Computed values

Calculations on ordered ZrSe$_{0.5}$S$_{0.5}$ (#7) with mTASK (remark: doubtful) yield a real refractive index (193 nm) of 2.282 and an imaginary part of the refractive index at 193 nm of 1.722.
With PBEsol+D3(BJ), we obtain for CsH$_2$I (#59) a real refractive index (193 nm) of 2.160, an imaginary part of the refractive index at 193 nm of 1.185 and a long-wavelength index of refraction (isotropic average) of 1.767.